First-principles data

At the PBEsol, harmonic level, NdOSbZn (P4/nmm, No. 129) shows a PBEsol ⟨F⟩ of Sb of 103 N/m.